DFT (PBEsol) predicts that Ca_Sr in SrPtPd2As (C2/m) (1/6 substitution) has a DOS near EF (about ±0.4 eV) of 0.453 states/eV per atom.

HSE12s gives BeZnS2 (Pmn2_1) a calculated bandgap energy of 3.92 eV.

HSE06+D3(BJ) gives neutral Sn_i in TaSn2S4Se2 (P-3m1) (36-site supercell) a DOS near EF (about ±0.4 eV) of 0.204 states/eV per atom.

HISS predicts that MgCdZnTe3 (Imm2) has a calculated minimum direct band gap of 2.479 eV.

DFT-LDA gives Fe_Ni in MgNiSi3 (C2/m) (1/10 substitution) (remark: doubtful: it includes the strain energy of another functional's geometry) a substitution energy E_sub of 0.09 eV.

r2SCAN meta-GGA predicts that Pt_Pd (next to 4 Hf and 8 Pd) in HfMnPd6 (P4/mmm) (1/24 substitution) has a DOS near EF (about ±0.4 eV) of 0.645 states/eV per atom, a spin polarisation in the vicinity of the Fermi level of 0.48 %, a total magnetic moment per cell of 18.39 Bohr magnetons and a largest atomic spin magnetic moment of 4.335 Bohr magnetons.

DFT (PBEsol) gives Li2ScInTe4 (Fdd2) a transverse elastic wave velocity in the polycrystal of 1.904 km s⁻¹ and an elastic-constant Debye temperature TD of 215.1 K.

r2SCAN-L gives the (100) HfRu2Si2 surface (I4/mmm) (slab thickness = 8.1 Å) (remark: doubtful: it includes the strain energy of another functional's geometry) a surface formation energy of 2.31 J/m^2.